DFT results

| formula | system | theory | mean length of its Si-O bonds to the surface (before the kick) [Å] | length of its Si-Ge bond to the surface (before the kick) [Å] | length of its O-Si bond to the surface (before the kick) [Å] | Si-O bond length within the group (before the kick) [Å] | total Bader charge of the group (before the kick) [e] | mean Bader charge of the O bonded to it (before the kick) [e] |
|---|---|---|---|---|---|---|---|---|
| Si<sub>0.5</sub>Ge<sub>0.5</sub>(100) (2×1), H-capped on every dimer atom, with 19.6 nm⁻² of extra O added | recoil ejection of SiO from the surface, kick along the outward normal to the group SiO as a whole with ligands that it shared with its neighbours, which has 2 Si-O, 1 Si-Ge and 1 O-Si bonds to the surface and whose Si lies 4.75 Å below the highest atom, 1.22 nm² cell at 0 K | DFT-r2SCAN | 1.63 | 2.40 | 1.64 | 1.62 | 0.84 | -1.63 |